Computed values

compound & case & method & remark & defect level (+1/-1) measured from the valence band edge of monoclinic HfO$_2$ [eV] & depth of the (+1/-1) transition level below the m-HfO$_2$ conduction-band edge [eV] & (+1/-1) charge transition level above the VBM of amorphous SiO$_2$ [eV] & depth of the (+1/-1) defect level below the conduction band edge of amorphous SiO$_2$ [eV] \\
\hline
interstitial H near the interface of monoclinic HfO2(001) on amorphous SiO2 & 4.4 Å into the amorphous SiO2 from interface 2, bonded to 1 O at charge +1, bonded to 1 Si at charge -1 & HSE06 hybrid DFT & one site in one model; its depth differs with its charge; this method missed its lab check & 3.66 & 2.03 & 4.26 & 3.21 \\